According to r²SCAN+rVV10 with HSE06 band edges, a chromium interstitial (Cr<sub>i</sub>) in tetragonal ordered Mg<sub>0.5</sub>Zn<sub>0.5</sub>Se (P-4m2) (ordered phase of the alloy) (remark: a lower state may be missing; a further charge may be stable; a charge may not be stable) has a highest stable defect charge state of 3 e.